Simulation summary

WC predicts that orthorhombic AlFeGe [Pnma, orthorhombic] has a magnetic moment per atom of 0.33 μB per atom. DFT-LDA gives orthorhombic CoIr₃Ru₂ [Amm2, orthorhombic] (-1% uniaxial strain along [100]) a magnetic moment per atom of 0.09 μB per atom. r2SCAN meta-GGA predicts that trigonal In₄Co₆PdAu [P3m1, trigonal] has a magnetic moment per atom of 0.84 μB per atom. vdW-DF-cx predicts that Mn2RuZnC [P4/mmm] (remark: not the ground state) has a magnetic moment per atom of 0.79 μB per atom. v2-sregTM gives tetragonal ZnAlMn₂ [P4/mmm, tetragonal] a magnetic moment per atom of 1.18 μB per atom. r2SCAN meta-GGA gives orthorhombic TiMnAgS₄ [Imma, orthorhombic] (+3% biaxial strain in the (001) plane) a magnetic moment per atom of 0.00 μB per atom. MGGAC gives tetragonal MnVBaP₂ [I4̄m2, tetragonal] (remark: doubtful) a magnetic moment per atom of 0.39 μB per atom. HISS predicts that tetragonal Sn₃IrCe [I4mm, tetragonal] has a magnetic moment per atom of 0.20 μB per atom. N12 predicts that triclinic K₂H₄CoS₂O₁₀ [P1̄, triclinic] has a magnetic moment per atom of 0.16 μB per atom. MS0 predicts that Ca2MnMoO6 [I4/m] (remark: doubtful) has a magnetic moment per atom of 0.10 μB per atom. DFT (PBEsol) gives monoclinic CoFe₂Cu₃ [Pm, monoclinic] a magnetic moment per atom of 1.08 μB per atom. HSE06 hybrid DFT predicts that trigonal Eu₂O₂Se [P3̄m1, trigonal] (on the lattice of Eu2O2S) has a magnetic moment per atom of 2.40 μB per atom.